Relaxed structures from a DFT study of C on B's site next to a vacancy of B in BN (F-43m)

They can include metastable forms, forms that only their symmetry keeps from distorting, and reference structures, such as a clean host or a free molecule. Many lattices were held, and may come from another functional. Learned potentials proposed many of the starting structures, and made any amorphous part.

A supercell with the defect (46 B, 1 C and 48 N atoms, charge -1, net moment 1 μB), relaxed in r2SCAN:
95
Lattice="7.2196 -3.6098 3.6098 7.2196 -1.8049 -5.4147 0 9.0245 -1.8049" pbc="T T T"
B 7.22 1.798 -5.407
B 9.061 3.575 -5.415
B 7.233 5.398 -5.423
B 5.409 7.212 -5.415
N 8.126 -0.905 -4.507
N 6.317 0.895 -4.505
N 9.95 0.898 -4.508
N 8.109 2.7 -4.49
N 6.338 4.509 -4.534
N 9.931 4.509 -4.51
N 4.513 6.319 -4.52
N 8.124 6.316 -4.518
B 9.03 -1.811 -3.613
B 7.217 -0.003 -3.607
B 10.841 -0.01 -3.599
B 5.412 1.81 -3.61
B 9.012 1.814 -3.6
B 12.628 1.791 -3.617
B 3.638 3.635 -3.594
B 7.209 3.608 -3.608
B 10.806 3.614 -3.616
B 5.388 5.396 -3.594
B 9.025 5.412 -3.617
B 3.613 7.214 -3.604
N 4.567 4.453 -2.801
N 2.648 6.406 -2.799
N 11.737 -2.69 -2.693
N 6.316 -0.903 -2.707
N 9.93 -0.901 -2.709
N 13.55 -0.902 -2.708
N 4.511 0.91 -2.701
N 8.126 0.897 -2.706
N 11.736 0.899 -2.708
N 2.711 2.706 -2.704
N 6.31 2.7 -2.698
N 9.922 2.708 -2.707
N 13.532 2.701 -2.721
N 8.117 4.515 -2.711
N 11.731 4.505 -2.715
N 6.313 6.318 -2.708
B 12.632 -3.61 -1.809
B 7.21 -1.81 -1.799
B 10.841 -1.803 -1.806
B 5.409 0 -1.797
B 9.029 0.003 -1.799
B 12.645 -0.005 -1.802
B 3.587 1.811 -1.809
B 7.212 1.812 -1.803
B 10.828 1.807 -1.797
B 1.841 3.611 -1.769
B 9.014 3.617 -1.806
B 5.372 3.668 -1.836
B 7.204 5.423 -1.813
B 1.835 7.203 -1.811
N 9.927 -2.703 -0.906
N 4.513 -0.895 -0.904
N 8.124 -0.898 -0.901
N 11.737 -0.917 -0.92
N 2.703 0.902 -0.903
N 6.312 0.915 -0.897
N 9.931 0.905 -0.907
N 0.89 2.686 -0.895
N 4.467 2.742 -0.874
N 8.11 2.714 -0.913
N 6.301 4.524 -0.915
N 9.923 4.528 -0.919
N 0.932 6.301 -0.91
N 2.68 4.398 -0.787
N 4.567 6.408 -0.844
B 5.372 5.448 -0.058
B 10.823 -3.604 -0.006
B 5.387 -1.822 0.023
B 9.024 -1.797 0.003
B 3.609 -0.008 -0.002
B 7.232 0.008 0.017
B 1.793 1.795 -0.009
B 5.409 1.812 0.014
B 9.053 1.81 0.016
C 3.56 3.631 -0.019
B 7.207 3.623 -0.013
B 3.641 7.203 -0.025
N 8.117 -2.704 0.9
N 2.712 -0.899 0.899
N 6.338 -0.881 0.906
N 4.516 0.903 0.905
N 8.151 0.91 0.919
N 6.318 2.709 0.901
N 4.466 4.484 0.868
N 8.112 4.521 0.895
B 9.015 -3.608 1.797
B 7.209 -1.806 1.807
B 5.426 -0.003 1.81
B 7.243 1.802 1.808
B 7.213 5.413 1.799
N 6.312 -2.717 2.715

A supercell with the defect (46 B, 1 C and 48 N atoms, charge -1, net moment 1 μB), relaxed in HSE06:
95
Lattice="7.2196 -3.6098 3.6098 7.2196 -1.8049 -5.4147 0 9.0245 -1.8049" pbc="T T T"
B 7.22 1.798 -5.407
B 9.059 3.573 -5.411
B 7.233 5.398 -5.422
B 5.411 7.213 -5.415
N 8.128 -0.904 -4.506
N 6.317 0.895 -4.505
N 9.954 0.901 -4.512
N 8.108 2.7 -4.489
N 6.34 4.51 -4.533
N 9.932 4.508 -4.51
N 4.514 6.319 -4.52
N 8.126 6.316 -4.517
B 9.031 -1.811 -3.611
B 7.218 -0.003 -3.607
B 10.843 -0.011 -3.599
B 5.413 1.81 -3.609
B 9.013 1.813 -3.601
B 12.627 1.792 -3.617
B 3.643 3.635 -3.593
B 7.208 3.607 -3.606
B 10.808 3.613 -3.617
B 5.392 5.391 -3.592
B 9.027 5.411 -3.616
B 3.624 7.221 -3.611
N 4.567 4.458 -2.797
N 2.634 6.416 -2.809
N 11.737 -2.691 -2.693
N 6.317 -0.904 -2.707
N 9.932 -0.901 -2.709
N 13.55 -0.902 -2.708
N 4.512 0.91 -2.7
N 8.127 0.896 -2.707
N 11.736 0.899 -2.707
N 2.712 2.706 -2.703
N 6.312 2.699 -2.696
N 9.923 2.707 -2.706
N 13.533 2.701 -2.72
N 8.119 4.514 -2.709
N 11.732 4.505 -2.715
N 6.316 6.317 -2.708
B 12.633 -3.61 -1.81
B 7.212 -1.812 -1.798
B 10.843 -1.804 -1.806
B 5.411 0 -1.797
B 9.03 0.001 -1.8
B 12.646 -0.005 -1.8
B 3.588 1.813 -1.808
B 7.212 1.81 -1.806
B 10.829 1.806 -1.797
B 1.839 3.608 -1.766
B 9.016 3.616 -1.808
B 5.372 3.669 -1.838
B 7.206 5.421 -1.812
B 1.825 7.212 -1.801
N 9.928 -2.704 -0.906
N 4.514 -0.896 -0.904
N 8.125 -0.898 -0.901
N 11.737 -0.916 -0.919
N 2.703 0.901 -0.903
N 6.313 0.915 -0.897
N 9.931 0.904 -0.907
N 0.889 2.684 -0.896
N 4.465 2.745 -0.871
N 8.112 2.712 -0.911
N 6.304 4.523 -0.914
N 9.925 4.525 -0.916
N 0.931 6.302 -0.909
N 2.673 4.394 -0.782
N 4.568 6.405 -0.847
B 5.373 5.451 -0.059
B 10.826 -3.603 -0.006
B 5.391 -1.824 0.027
B 9.026 -1.798 0.004
B 3.61 -0.008 -0.001
B 7.232 0.007 0.017
B 1.794 1.796 -0.008
B 5.408 1.813 0.013
B 9.043 1.801 0.006
C 3.561 3.627 -0.015
B 7.206 3.623 -0.012
B 3.645 7.201 -0.025
N 8.119 -2.706 0.901
N 2.713 -0.9 0.9
N 6.34 -0.881 0.905
N 4.517 0.902 0.905
N 8.151 0.909 0.918
N 6.318 2.709 0.901
N 4.464 4.48 0.866
N 8.114 4.52 0.897
B 9.016 -3.607 1.799
B 7.208 -1.808 1.808
B 5.427 -0.005 1.81
B 7.242 1.801 1.808
B 7.213 5.415 1.801
N 6.313 -2.719 2.717

A supercell with the defect (46 B, 1 C and 48 N atoms, charge -1, net moment 1 μB), relaxed in PBEsol:
95
Lattice="7.2196 -3.6098 3.6098 7.2196 -1.8049 -5.4147 0 9.0245 -1.8049" pbc="T T T"
B 7.219 1.8 -5.409
B 9.06 3.579 -5.416
B 7.234 5.399 -5.426
B 5.409 7.213 -5.415
N 8.126 -0.903 -4.508
N 6.316 0.897 -4.507
N 9.952 0.899 -4.509
N 8.109 2.702 -4.493
N 6.335 4.51 -4.533
N 9.929 4.511 -4.51
N 4.512 6.319 -4.521
N 8.123 6.317 -4.518
B 9.029 -1.81 -3.614
B 7.217 -0.002 -3.608
B 10.841 -0.011 -3.599
B 5.411 1.81 -3.61
B 9.013 1.814 -3.601
B 12.629 1.791 -3.617
B 3.632 3.631 -3.599
B 7.207 3.609 -3.607
B 10.807 3.614 -3.615
B 5.387 5.399 -3.597
B 9.022 5.413 -3.616
B 3.605 7.212 -3.602
N 4.566 4.447 -2.801
N 2.659 6.399 -2.791
N 11.734 -2.69 -2.694
N 6.315 -0.902 -2.708
N 9.929 -0.9 -2.71
N 13.548 -0.902 -2.708
N 4.511 0.91 -2.701
N 8.126 0.898 -2.708
N 11.736 0.9 -2.708
N 2.71 2.706 -2.706
N 6.309 2.7 -2.698
N 9.922 2.708 -2.707
N 13.533 2.702 -2.721
N 8.115 4.516 -2.711
N 11.73 4.506 -2.716
N 6.31 6.318 -2.708
B 12.63 -3.609 -1.809
B 7.209 -1.809 -1.8
B 10.836 -1.803 -1.807
B 5.408 0 -1.798
B 9.029 0.004 -1.799
B 12.643 -0.004 -1.802
B 3.587 1.811 -1.809
B 7.215 1.812 -1.803
B 10.828 1.807 -1.797
B 1.84 3.612 -1.772
B 9.014 3.618 -1.805
B 5.373 3.66 -1.831
B 7.202 5.422 -1.812
B 1.84 7.2 -1.819
N 9.925 -2.702 -0.908
N 4.512 -0.894 -0.905
N 8.122 -0.897 -0.902
N 11.734 -0.916 -0.921
N 2.703 0.902 -0.904
N 6.313 0.915 -0.897
N 9.93 0.905 -0.907
N 0.89 2.688 -0.897
N 4.468 2.741 -0.872
N 8.111 2.714 -0.914
N 6.3 4.523 -0.914
N 9.924 4.53 -0.921
N 0.932 6.302 -0.91
N 2.688 4.399 -0.788
N 4.565 6.409 -0.838
B 5.372 5.442 -0.052
B 10.821 -3.603 -0.006
B 5.386 -1.818 0.017
B 9.022 -1.798 0.002
B 3.609 -0.008 -0.002
B 7.233 0.011 0.016
B 1.794 1.797 -0.009
B 5.409 1.812 0.014
B 9.058 1.819 0.02
C 3.563 3.628 -0.016
B 7.21 3.622 -0.012
B 3.633 7.208 -0.021
N 8.116 -2.704 0.899
N 2.711 -0.898 0.899
N 6.335 -0.882 0.904
N 4.516 0.903 0.905
N 8.151 0.91 0.919
N 6.319 2.709 0.901
N 4.467 4.481 0.869
N 8.111 4.522 0.896
B 9.015 -3.609 1.797
B 7.207 -1.807 1.806
B 5.424 -0.003 1.809
B 7.243 1.802 1.808
B 7.215 5.413 1.798
N 6.31 -2.717 2.714

A supercell with the defect (46 B, 1 C and 48 N atoms, charge -1, net moment 1 μB), relaxed in RPBE:
95
Lattice="7.2196 -3.6098 3.6098 7.2196 -1.8049 -5.4147 0 9.0245 -1.8049" pbc="T T T"
B 7.22 1.8 -5.409
B 9.06 3.579 -5.417
B 7.233 5.399 -5.425
B 5.409 7.213 -5.415
N 8.125 -0.903 -4.508
N 6.316 0.897 -4.507
N 9.95 0.899 -4.509
N 8.11 2.702 -4.493
N 6.335 4.51 -4.533
N 9.929 4.511 -4.511
N 4.512 6.319 -4.52
N 8.123 6.317 -4.518
B 9.029 -1.811 -3.614
B 7.216 -0.002 -3.608
B 10.841 -0.01 -3.599
B 5.411 1.81 -3.61
B 9.013 1.814 -3.601
B 12.629 1.792 -3.616
B 3.633 3.632 -3.597
B 7.207 3.609 -3.608
B 10.807 3.615 -3.615
B 5.386 5.399 -3.596
B 9.023 5.413 -3.616
B 3.606 7.212 -3.602
N 4.562 4.451 -2.798
N 2.661 6.396 -2.787
N 11.735 -2.691 -2.694
N 6.315 -0.903 -2.708
N 9.929 -0.901 -2.71
N 13.548 -0.902 -2.708
N 4.511 0.91 -2.701
N 8.125 0.898 -2.707
N 11.735 0.9 -2.708
N 2.71 2.706 -2.706
N 6.309 2.7 -2.698
N 9.922 2.708 -2.707
N 13.533 2.702 -2.721
N 8.116 4.516 -2.711
N 11.73 4.506 -2.715
N 6.31 6.318 -2.708
B 12.63 -3.609 -1.81
B 7.209 -1.809 -1.8
B 10.837 -1.803 -1.807
B 5.408 0 -1.798
B 9.029 0.004 -1.799
B 12.643 -0.004 -1.802
B 3.588 1.81 -1.809
B 7.214 1.812 -1.803
B 10.828 1.807 -1.797
B 1.84 3.613 -1.772
B 9.014 3.618 -1.805
B 5.373 3.662 -1.833
B 7.203 5.422 -1.812
B 1.84 7.199 -1.818
N 9.925 -2.702 -0.907
N 4.512 -0.895 -0.905
N 8.122 -0.897 -0.902
N 11.735 -0.916 -0.92
N 2.703 0.902 -0.904
N 6.313 0.915 -0.897
N 9.93 0.905 -0.907
N 0.891 2.688 -0.897
N 4.47 2.74 -0.875
N 8.111 2.713 -0.913
N 6.3 4.523 -0.914
N 9.924 4.529 -0.92
N 0.932 6.302 -0.91
N 2.69 4.404 -0.793
N 4.562 6.406 -0.843
B 5.372 5.444 -0.053
B 10.822 -3.604 -0.006
B 5.386 -1.82 0.018
B 9.022 -1.798 0.002
B 3.609 -0.008 -0.002
B 7.232 0.01 0.016
B 1.794 1.796 -0.009
B 5.41 1.812 0.013
B 9.058 1.817 0.02
C 3.562 3.63 -0.018
B 7.21 3.622 -0.012
B 3.634 7.207 -0.022
N 8.116 -2.704 0.899
N 2.711 -0.898 0.899
N 6.335 -0.883 0.904
N 4.516 0.903 0.905
N 8.151 0.91 0.918
N 6.319 2.709 0.901
N 4.468 4.484 0.87
N 8.112 4.522 0.896
B 9.015 -3.609 1.797
B 7.207 -1.807 1.806
B 5.424 -0.003 1.809
B 7.243 1.802 1.808
B 7.214 5.413 1.798
N 6.31 -2.717 2.714
